Calculated properties

r2SCAN gives Sc2Ba3O5S (#123) (at T = 300 K) a median group velocity v_g of the heat carriers in the most thermally resistive direction of 1.9 km/s and a median relaxation time of heat-carrying phonons along the lowest-κ direction of 10 ps. r2SCAN gives Pd2BiLiO4 (#129) (at T = 300 K) a median group velocity v_g of the heat carriers in the most thermally resistive direction of 1.3 km/s and a median relaxation time of heat-carrying phonons along the lowest-κ direction of 74 ps. r2SCAN gives Bi2Sr2O5 (#62) (at T = 300 K) a median heat-carrier speed in the most thermally conductive direction of 1.4 km/s and a median phonon lifetime (heat-carrying modes, κ_max direction) of 23 ps. r²SCAN+rVV10 gives HfTe3 (#11) (at T = 600 K) a median group velocity v_g of the heat carriers in the most thermally resistive direction of 0.99 km/s and a median relaxation time of heat-carrying phonons along the lowest-κ direction of 36 ps. r²SCAN+rVV10 gives Au2BaGeSe2S2 (#5) (at T = 600 K) a median heat-carrier speed in the most thermally conductive direction of 1.1 km/s and a median phonon lifetime (heat-carrying modes, κ_max direction) of 4.4 ps. r²SCAN+U gives MnO2 (P42/m) (at 600 K) a median group velocity v_g of the heat carriers in the most thermally resistive direction of 3.0 km/s and a median relaxation time of heat-carrying phonons along the lowest-κ direction of 31 ps. r2SCAN gives MgB2O4 (#60) (at T = 600 K) a median group velocity v_g of the heat carriers in the most thermally resistive direction of 2.5 km/s and a median relaxation time of heat-carrying phonons along the lowest-κ direction of 1.1 ps. r2SCAN gives CuSeO4 (#11) (at T = 300 K) a median heat-carrier speed in the most thermally conductive direction of 2.5 km/s and a median phonon lifetime (heat-carrying modes, κ_max direction) of 5.8 ps. r2SCAN gives Sc2BaS4 (#62) (at T = 600 K) a median group velocity v_g of the heat carriers in the most thermally resistive direction of 2.4 km/s and a median relaxation time of heat-carrying phonons along the lowest-κ direction of 9.2 ps. r²SCAN+rVV10 predicts that SiSe (Cmc21) (at 300 K) has a median group velocity v_g of the heat carriers in the most thermally resistive direction of 1.4 km/s and a median relaxation time of heat-carrying phonons along the lowest-κ direction of 51 ps. r2SCAN gives Ba2CaCu2ZnO6 (P4/mmm) (at 300 K) a median heat-carrier speed in the most thermally conductive direction of 2.1 km/s and a median phonon lifetime (heat-carrying modes, κ_max direction) of 3.2 ps. r2SCAN predicts that Co4MnS8 (C2/m) (at 600 K) has a median heat-carrier speed in the most thermally conductive direction of 2.7 km/s and a median phonon lifetime (heat-carrying modes, κ_max direction) of 5.1 ps. r²SCAN+rVV10 gives HoSI (#59) (at T = 600 K) a median group velocity v_g of the heat carriers in the most thermally resistive direction of 0.80 km/s and a median relaxation time of heat-carrying phonons along the lowest-κ direction of 6.0 ps. r²SCAN+U+rVV10 gives VCsBr3 (#194) (at T = 300 K) a median heat-carrier speed in the most thermally conductive direction of 1.3 km/s and a median phonon lifetime (heat-carrying modes, κ_max direction) of 2.5 ps. r2SCAN predicts that BaPdSe2O6 (#15) (at T = 300 K) has a median group velocity v_g of the heat carriers in the most thermally resistive direction of 1.0 km/s and a median relaxation time of heat-carrying phonons along the lowest-κ direction of 5.9 ps. r²SCAN+U gives Fe2Sr3O4Cl2 (#139) (at T = 300 K) a median heat-carrier speed in the most thermally conductive direction of 2.4 km/s and a median phonon lifetime (heat-carrying modes, κ_max direction) of 3.0 ps. r²SCAN+rVV10 gives Au2O7Se2 (#32) (at T = 300 K) a median group velocity v_g of the heat carriers in the most thermally resistive direction of 1.1 km/s and a median relaxation time of heat-carrying phonons along the lowest-κ direction of 13 ps. r²SCAN+rVV10 gives UP2S7 (Fddd) (at 300 K) a median heat-carrier speed in the most thermally conductive direction of 2.1 km/s and a median phonon lifetime (heat-carrying modes, κ_max direction) of 34 ps. r2SCAN gives SrAs2O6 (#193) (at T = 300 K) a median heat-carrier speed in the most thermally conductive direction of 2.9 km/s and a median phonon lifetime (heat-carrying modes, κ_max direction) of 13 ps. r2SCAN predicts that BaHfGe2O7 (C2) (at 300 K) has a median group velocity v_g of the heat carriers in the most thermally resistive direction of 1.9 km/s and a median relaxation time of heat-carrying phonons along the lowest-κ direction of 6.1 ps. r2SCAN gives Sm2O2Te (#139) (at T = 300 K) a median group velocity v_g of the heat carriers in the most thermally resistive direction of 2.0 km/s and a median relaxation time of heat-carrying phonons along the lowest-κ direction of 12 ps. r²SCAN+U+rVV10 predicts that lepidocrocite (FeO2H) (#36) (at T = 300 K) has a median group velocity v_g of the heat carriers in the most thermally resistive direction of 2.3 km/s and a median relaxation time of heat-carrying phonons along the lowest-κ direction of 24 ps. r²SCAN+rVV10 gives SnNaN (#186) (at T = 600 K) a median group velocity v_g of the heat carriers in the most thermally resistive direction of 2.5 km/s and a median relaxation time of heat-carrying phonons along the lowest-κ direction of 13 ps. r²SCAN+rVV10 predicts that PtRb2S2 (#71) (at T = 300 K) has a median heat-carrier speed in the most thermally conductive direction of 2.2 km/s and a median phonon lifetime (heat-carrying modes, κ_max direction) of 8.6 ps.